First-principles data

Within r²SCAN, an O atom (neighbours Ga at 1.87 Å (which has 4 O), Zn at 1.90 Å (3 O), Zn at 1.99 Å (4 O), In at 2.36 Å (5 O); 2.94 Å from the defect) at an O vacancy (charge +2; the missing O was bonded to 1 Ga and 2 Zn; nearest metals Zn at 2.6 Å, Zn at 2.8 Å, Zn at 2.9 Å, Ga at 2.9 Å and Ga at 3.5 Å) in amorphous InGaZnO4 (remark: not checked against measurements; a learned potential made the glass; without the cell's charged background, about 0.2 eV higher per unit of positive charge; with the core hole its sign may differ) is found to have an initial-state O 1s binding-energy shift (relative to its element's mean in the defect-free film) of 0.84 eV and an initial-state O 1s binding-energy shift (relative to the same atom without the defect) of 0.71 eV.